Formula  Symmetry  System  Functional  Remark  Result
3C-SiC  F4̄3m  C_Si-V_Si pair, 3C polytype, charge -1, spin 3/2, about Cs symmetry, nucleus: C with 1 C at 1.67 Å and 3 Si at 1.91 to 1.93 Å, 2.55 Å from the atom with the most spin  HSE  -  isotropic HFCC for ¹³C 15.8 MHz; dipolar ¹³C hyperfine coupling constant T (A∥ = a_iso + 2T) 1.62 MHz; Voronoi spin population of the atom 0.046 electrons; integrated s spin density inside the atomic PAW sphere 0.007 electrons; p-projected spin magnetization within the atom's PAW sphere 0.024 electrons
cubic diamond (C)  -  Be_C-Mg_C pair, charge 0, spin 1, about C3v symmetry, nucleus: C with 3 C at 1.49 to 1.51 Å and 1 Mg at 2.00 Å, with the most spin, mean of 3 alike  r2SCAN on HSE06 geometries  in a test radical the isotropic part was over 25% off the all-electron value  isotropic HFCC for ¹³C 62.1 MHz; dipolar ¹³C hyperfine coupling constant T (A∥ = a_iso + 2T) 25.3 MHz